DFT results

| Crystal | Symmetry | Method | Compression modulus [GPa] |
|---|---|---|---|
| tetragonal Ac3GeTe2I | I4_122 | r2SCAN+rVV10 | 30 |
| triclinic Na9Ni5Sn5O19 | P1 | r2SCAN+U | 115 |
| trigonal La4Al2N3 | P-3m1 | PBEsol | 79 |
| tetragonal La10Ru7Rh3Si10 | P-4m2 | r2SCAN | 69 |
| tetragonal HfTaCuGe3Se | P4/nmm | r2SCAN | 134 |
| orthorhombic TiGe2O6 | Pbcn | r2SCAN | 235 |
| rhombohedral Ba2SrLa5Ir2Ga10 | R-3m | r2SCAN+rVV10 | 47 |
| TiSnMoO7 | P21/c | r2SCAN+rVV10 | 100 |
| NiRu3Os6Cu6Zn2H2 | P3m1 | r2SCAN | 231 |
| Ca2P2O7 | C2/c | r2SCAN+rVV10 | 86 |
| orthorhombic EuAu2In4 | Pnma | r2SCAN | 69 |
| orthorhombic Mg3Cu3Ga8 | Immm | r2SCAN | 78 |
| cubic Ho4IrAl | F-43m | r2SCAN | 73 |
| trigonal GaZrSe3 | P-3m1 | r2SCAN+rVV10 | 34 |
| orthorhombic Ti4N5 | Cmcm | PBEsol | 240 |
| orthorhombic LaCeNiCu2 | Cmcm | PBEsol | 79 |
| CsHf6Si10Te2 | P-4m2 | r2SCAN | 94 |
| tetragonal Nd5CdTe4 | I4/m | r2SCAN+rVV10 | 61 |
| Sr4GeTe2 | Pbam | r2SCAN+rVV10 | 29 |
| trigonal CaBi2O6 | P-31m | r2SCAN | 91 |
| monoclinic Cm2MoO6 | P2/c | r2SCAN+U | 138 |
| Rb6OSeF2 | R-3 | r2SCAN | 15 |
| hexagonal MgNiSi | P6_3mc | r2SCAN | 108 |
| rhombohedral MgSO3 | R-3 | r2SCAN | 79 |
| tetragonal LuCuHfS4 | P4_122 | r2SCAN | 81 |
| hexagonal ZrTaN2 | P6_3/mmc | r2SCAN | 306 |
| orthorhombic AuSnO4 | Cmmm | r2SCAN | 202 |
| orthorhombic SrMgPd | Pnma | r2SCAN | 45 |
| orthorhombic NiSeS | Pmn2_1 | r2SCAN+rVV10 | 90 |
| orthorhombic PaPdGa4Sn | Pmm2 | r2SCAN | 103 |
| Ti3B4 | Immm | r2SCAN | 233 |
| cubic Sc8Ag4Ga3Sn | Pm-3m | PBEsol | 91 |